ordered Hf0.75Ti0.25Se2, nanosheet by r2SCAN -> unit-cell edge length a 3.729 angstrom, b-axis lattice constant 12.90 angstrom, thickness between the outermost atoms 3.156 angstrom